First-principles data

Q: What does r²SCAN+rVV10 give for hydroxylated α-Al2O3(1-102), with 4.1 terminal OH and 4.1 bridging OH per nm², after replacing 8.2 OH per nm² by F (1.22 nm² cell) (remark: a rebuilt layer, which a real surface needn't reach; from a provisional projection; the starting surface has a lower form)?
A: The mean F-Al ICOHP (added F bonded to 2 Al) is -5.10 eV and the mean F-Al bond order ICOBI (added F bonded to 2 Al) is 0.37.